Formula & Case & Functional & Remark & Energy of the transition state less that on the clean surface, both relative to the gas [eV] \\
\hline
the reaction HCOOH* → COOH* + H* on Ir(111) precovered with 2.5 Me-amd per nm² & 1.61 nm² cell, Me-amd: N,N'-dimethylacetamidinate & optB88-vdW//rev-vdW-DF2 & the same calculation in rev-vdW-DF2 missed its lab check on clean surfaces' barriers; it binds differently on the clean surface; the clean surface's cell may differ in width & -0.14 \\
reaction Ru(cymene)(chd)* → Ru(cymene)* + chd* on Ru(10-15) precovered with 5.9 CO per nm² & 1.69 nm² cell, chd: 1,3-cyclohexadiene, cymene: p-cymene & r2SCAN+rVV10//rev-vdW-DF2 & the same calculation in rev-vdW-DF2 missed its lab check on clean surfaces' barriers & 1.28 \\